Within HISS, a defect pair of Si-site P and H in an interstitial position in 4H-SiC (P6₃mc, #186) (Si_h site, net magnetic moment 1 μB at q = +1 and 0 μB at q = 0, not the lowest-energy form but a metastable one at q = +1) (remark: one charge is never the lowest (negative U); such values missed their lab check) is found to have an emission bandwidth at 0 K for electron capture by a center of charge +1 of 0.52 eV.

Within r²SCAN, Si-site Mn in β-Si₃N₄ (spin state with total moment 4 μB for defect charge -1 and 5 μB for defect charge -2) (remark: such values missed their lab check) is found to have an emission bandwidth at 0 K for electron capture by a center of charge -1 of 0.60 eV and an emission FWHM at 0 K for hole capture in charge state -2 of 0.58 eV.

Within r²SCAN, a vacancy of O next to a vacancy of O in β-Ga2O3 (C2/m) (on the O site with 3 Ga neighbours at a mean 1.87 Å and the O site with 3 Ga neighbours at a mean 1.87 Å, net spin 1 μB at charge +1 and 0 μB at charge 0, in a metastable form at charge +1) (remark: one charge is never the lowest (negative U); such values missed their lab check) is found to have an emission bandwidth at 0 K for electron capture by a center of charge +1 of 0.52 eV.

Within HSE, N in an interstitial position in quartz (SiO₂) (P3₂21, #154) (spin state with total moment 0 μB for defect charge +1 and 1 μB for defect charge 0) (remark: such values missed their lab check) is found to have an emission bandwidth at 0 K for electron capture by a center of charge +1 of 0.79 eV.

Within DD-r2SCAN, a Hf-site vacancy in monoclinic HfO₂ (μ_tot(q = -1) = 1 μB, μ_tot(q = -2) = 0 μB, q = -1 in a metastable atomic configuration) (remark: one charge is never the lowest (negative U); the host also self-traps holes; such values missed their lab check) is found to have an emission FWHM at 0 K for hole capture in charge state -2 of 0.53 eV.

Mn on Ga's site next to a vacancy of Ga in wurtzite GaN (P63mc) (net spin 2 μB at charge -1 and 3 μB at charge -2) was studied in HISS (remark: the spin is unsure; may be a broken-symmetry spin state; such values missed their lab check), where its emission bandwidth at 0 K for electron capture by a center of charge -1 equals 0.45 eV and its emission FWHM at 0 K for hole capture in charge state -2 equals 0.43 eV.

Within HISS, Ge on Si's site next to interstitial H in diamond cubic Si (Fd-3m) (net spin 1 μB at charge 0 and 0 μB at charge -1, in a metastable form at charge 0) (remark: one charge is never the lowest (negative U); such values missed their lab check) is found to have an emission bandwidth at 0 K for electron capture by a center of charge 0 of 0.14 eV and an emission FWHM at 0 K for hole capture in charge state -1 of 0.12 eV.

Within DD-r2SCAN, Ag on a lattice site in Ge-I (spin state with total moment 0 μB for defect charge +1 and 1 μB for defect charge 0) (remark: the spin is unsure; depends on the cell's size; such values missed their lab check) is found to have an emission bandwidth at 0 K for electron capture by a center of charge +1 of 0.05 eV and an emission FWHM at 0 K for hole capture in charge state 0 of 0.03 eV.

Within HSE, Zr-site Re in m-ZrO₂ (spin state with total moment 1 μB for defect charge +2 and 2 μB for defect charge +1) (remark: the host also self-traps holes; such values missed their lab check) is found to have an emission FWHM at 0 K for hole capture in charge state +1 of 0.51 eV.